Simulation summary

compound & symmetry & case & theory & remark & electron work function [eV] \\
\hline
Ru2Co(0001) surface & P-3m1, No. 164 & film 12.6 angstroms in thickness & PBEsol & - & 5.35 \\
Sn4SSe7 & - & Cl substituting for Se (site 7 of 7) in a sheet, 1 in 21 & SCAN+rVV10 & doubtful & 5.13 \\
chromium(III) phosphide & - & (100)-cut slab, thickness of about 9 Å, with substitution of the outermost Cr by V & r2SCAN & doubtful & 4.40 \\
Y2PdGe(110) surface & P21/m, No. 11 & film 10.0 angstroms in thickness & BLYP & - & 3.97 \\
YB2C(100) surface & Pbam, No. 55 & film 10.0 angstroms in thickness & MS-B86bl & - & 2.77 \\
V7Ru5(010) surface & Cmmm, No. 65 & film 6.3 angstroms in thickness & HISS & - & 4.71 \\
WCr2(10-10) surface & P63/mmc, No. 194 & film 8.2 angstroms in thickness & PBEsol & - & 4.59 \\
WVS4 & Pmma & sheet, 2 layers & rev-vdW-DF2 & - & 6.09 \\
tin sesquiselenide & P-3m1, No. 164 & isolated sheet, 1-layer & rVV10 & - & 5.30 \\
TaNb2Mo3(010) surface & Amm2, No. 38 & film 9.6 angstroms in thickness & MS-B86bl & - & 3.62 \\
Au8Ag3Al2(010) surface & Cmmm, No. 65 & film 22.4 angstroms in thickness & HSE12 & - & 4.27 \\
TiPt2 & - & (010)-cut slab, thickness of about 8 Å, with substitution of the outermost Pt by Ni & r2SCAN & doubtful & 4.03 \\
BaNi2Ge(10-10) surface & P63/mmc, No. 194 & film 10.7 angstroms in thickness & LDA & - & 2.41 \\
LaCu2GaSn(100) surface & P4/nmm, No. 129 & film 10.9 angstroms in thickness & HSE06 & doubtful: the cells may differ in a second way, such as a distortion that only some of them made, so their differences needn't come from the stated change & 3.97 \\
NbRu3Ge2(101) surface & P4/mmm, No. 123 & film 5.7 angstroms in thickness & r2SCAN & - & 4.41 \\
VCo3Ni3(0001) surface & P63/m, No. 176 & film 10.0 angstroms in thickness & r2SCAN & doubtful & 4.88 \\